Computed values

The (100) surface of Cs2OsO2Cl4 [I4/mmm] (7.2 Å film) was studied in HISS, where its ionization energy equals 7.71 eV.
The (010) surface of CsVCl6 [C2/m] (6.9 Å film) was studied in DFT-r2SCAN, where its conduction band minimum below the vacuum level equals 6.23 eV.